r2SCAN with HSE06 band edges run on Bi2TeO6 in P21/c, vacancy on the Te sublattice (V_Te), atomic chemical potentials pinned by the products of host decomposition finished: formation energy with Fermi level at valence band top (charge -4) = 13.47 eV, formation energy with Fermi level at valence band top (charge -6) = 18.98 eV
r2SCAN with HSE06 band edges run on PtSnTe in Pca21, vacancy on the Pt sublattice (V_Pt), Δμ at the growth limit of lowest defect ΔHf finished: formation energy with Fermi level at valence band top (charge 0) = 1.96 eV, formation energy with Fermi level at valence band top (charge -1) = 2.39 eV, formation energy with Fermi level at valence band top (charge -2) = 2.85 eV